Computed values

| crystal | symmetry | case | method | remark | result |
|---|---|---|---|---|---|
| AlNi | Pm3̄m | random distribution of Sn on the Al sublattice, 25.0 defects per 100 lattice sites, i.e. 50% of the Al sublattice, static lattice, directionally averaged | LDA + Kubo-Greenwood on PBEsol geometries | the lattice partly rebuilt itself on relaxing; a cell changed shape, which a film might not allow | residual (zero-temperature) resistivity 37.6 μΩ cm; residual electrical resistivity normalized by defect concentration 1.5 μΩ cm per % of sites |
| RhSi | P2₁3 | B20 structure, relaxed shear on (001) along [110] | DFT (r2SCAN) | not checked against measurements | γ_eng at τ_peak 21 % |
| two-Si-backed N dangling-bond trap near the Si₃N₄-on-Si(001) interface | - | 0.0 Å into the Si from interface 2, total charge -1, reaction: N-H + H in a bond of the channel → bare N + H2 | r²SCAN + transition-state theory with a kT/h prefactor | one path at one site in one model; the bonds that change differ from those named; not checked against measurements | log10 kf (kf in s⁻¹, ZPE-corrected) at 125 °C -0.8; log10 kf (kf in s⁻¹, ZPE-corrected) at 400 °C 5.1 |
| cubic SeZn | - | fluorine interstitial migration, path: the lowest for long-range travel, charge -1 | DFT (r2SCAN) | not checked against measurements | migration barrier Em 1.25 eV; ΔVm (> 0 if the migration barrier rises under compression) -1.4 Å3; strain derivative of the migration barrier for biaxial strain in the (001) plane (tensile positive), minimum over orientations -35 meV/%; strain derivative of the migration barrier for biaxial strain in the (001) plane (tensile positive), maximum over orientations 25 meV/%; min. dE_m/dε over orientations (uniaxial stress ∥ [110], tensile ε > 0) -61 meV/%; max. dE_m/dε over orientations (uniaxial stress ∥ [110], tensile ε > 0) 26 meV/% |
| InGaZnO₄ (amorphous, low density, 4.75 g/cm³) | - | O atom (bonded to 2 In, 1 Ga and 1 Zn; 3.10 Å from the defect) at an O vacancy with one H 4.1 Å away (charge +1; as H on metal; the missing O was bonded to 2 Ga and 1 Zn; the metals nearest to the vacant site are Zn at 2.0 Å, Ga at 2.5 Å, Ga at 3.3 Å, In at 3.6 Å and In at 3.7 Å) | DFT (r2SCAN) | such values missed their lab check; a learned potential made the glass; includes a lasting rearrangement of the glass; the sign means little, as η is near 1 | ¹⁷O QCC (C_Q) 3.32 MHz; quadrupole asymmetry parameter η 0.96 |
| the gas-phase protolysis MoCl4 + CH3CH2OH → Mo(CH3CH2O)Cl3 + HCl | - | - | transition-state theory with Eckart tunneling on PBE0-D3(BJ)//ωB97X-D3(BJ) | the same calculation in ωB97M-V missed its lab check on rates; overstated, as the saddle lies below the reactants | common logarithm of the high-pressure limiting rate coefficient in cm³ molecule⁻¹ s⁻¹ at 100 °C -13.4; common logarithm of the high-pressure limiting rate coefficient in cm³ molecule⁻¹ s⁻¹ at 200 °C -13.6; common logarithm of the high-pressure limiting rate coefficient in cm³ molecule⁻¹ s⁻¹ at 300 °C -13.6; common logarithm of the high-pressure limiting rate coefficient in cm³ molecule⁻¹ s⁻¹ at 400 °C -13.7 |
| gaseous Si(NMe2)3(OH) | - | name: tris(dimethylamino)(hydroxy)silane | binary-encounter-Bethe (BEB) theory on Hartree-Fock orbitals with an ωB97M-V threshold | this method missed its lab check | total electron-impact ionization cross section at the peak 27.2 Å² |
| amorphous indium gallium oxide with an atomic In:Ga ratio of 1:1 | - | O atom (bonded to 1 In and 3 Ga; 3.67 Å from the defect) at interstitial H (charge -1; as a hydroxyl; nearest metals Ga at 2.5 Å, In at 2.5 Å, In at 2.7 Å, In at 2.7 Å and In at 2.8 Å) | LAK on r²SCAN geometries | such values missed their lab check; a learned potential made the glass; it may ionize in a larger cell; metals trap two of the electrons, and in HSE06 such forms are almost never as stable as charge +1; includes a lasting rearrangement of the glass | ¹⁷O QCC (C_Q) 3.58 MHz |
| a single Hf adatom at a close-packed step of fcc Co(100) | - | - | transition-state theory on RPBE | the same calculation in r2SCAN+rVV10 missed its lab check on barriers; the adatom is metastable, as it's lower once it enters or rearranges the surface | terrace hopping rate per path at 25 °C 17000 s⁻¹; terrace hopping rate per path at 100 °C 660000 s⁻¹; terrace hopping rate per path at 250 °C 4.2e+07 s⁻¹; terrace hopping rate per path at 400 °C 4.3e+08 s⁻¹ |
| Ge-Ge bond cleavage in Ge(GeH₃)(OH)₂-GeH₃ (a cluster model of germanium) by HF₂⁻ in aqueous solution | - | 1 additional explicit water molecule(s), etchant 1 mol/L, associative pathway | ωB97M-V/C-PCM//B3LYP-D4 | this method missed its lab check; with so few waters the separated reactants lie too high, so the etchant seems too reactive | Gibbs free energy of the product complex relative to the separated reactants at 25 °C -15.1 kJ/mol |
| nonpolar orthorhombic Pbcn polymorph of HfO₂ at cation fractions of 9.38% Ga and 9.38% V | - | no applied stress, one SQS realization with cell contents Hf₂₆Ga₃V₃O₆₄ | r²SCAN+rVV10 | - | ECN of Ga 5.4; mean bond distance of Ga to its bonded neighbours 1.984 Å; ECN of Hf 5.7; mean bond distance of Hf to its bonded neighbours 2.071 Å; ECN of V 4.7; mean bond distance of V to its bonded neighbours 1.832 Å |
| Pt(MeCp)Me3 adsorbed on Si(100)-(2×1), with one NH2 and one H on each dimer, and every NH2 on the same side of the row | - | coverage 0.85 per nm², intact | r²SCAN+rVV10 | - | sum of the net atomic Bader charges over the adsorbate -0.01 e; vacuum level shift upon adsorption -0.09 eV |
| N₂O* → N₂* + O* on Cp-precovered Rh(111) (1.9 Cp/nm²) | - | surface cell area 1.57 nm² | r²SCAN+rVV10//rev-vdW-DF2 | the same calculation in rev-vdW-DF2 missed its lab check on clean surfaces' barriers; the slab's lower magnetic state isn't used | activation barrier relative to the adsorbed reactant 0.09 eV; transition-state energy relative to the separately adsorbed products 2.62 eV; TS energy vs. gas-phase reactant -0.85 eV |
| single fluorine atom on the (100) face of platinum | - | - | r²SCAN+rVV10 | - | dTS(ad–Pt), shortest, lowest-barrier hop 1.97 Å; Δz from the clean surface's topmost atom, at the saddle point of the hop with the lowest activation energy 1.82 Å; atoms-in-molecules (AIM) charge at the saddle point of the minimum-barrier hop -0.59 e; absolute Hirshfeld spin moment of the adatom at the saddle point of the easiest hop 0.00 μB |
| α-cristobalite SiO2(101) with 4.9 single silanols per nm² | - | reaction O-Mn(iPr-amd)* + H2O → O-Mn(OH)* + HiPr-amd (co-reactant's ligand exchange; following O-H* + Mn(iPr-amd)2 → O-Mn(iPr-amd)* + HiPr-amd; the grafted Mn is bonded to one O and one OH of the surface; iPr-amd = N,N'-diisopropylacetamidinato), 1.63 nm² cell | r²SCAN+rVV10 | the saddle may be that of another motion | net Bader charge of the reacting Mn atom at the saddle point 1.47 e; net Bader charge of the reacting O atom at the saddle point -1.16 e; net Bader charge of the reacting H atom at the saddle point 0.59 e |
| wurtzite InN | - | vanadium on the indium site, in the q = +2 charge state | hybrid DFT (HSE06) | from a small supercell, whose images affect the defect strongly | smallest eigenvalue of the on-site force-constant matrix of V 29.9 eV/Å²; on-site force constant of V along the intermediate principal axis 30.0 eV/Å²; maximum principal value of the onsite force-constant tensor Φii of the vanadium atom 30.0 eV/Å² |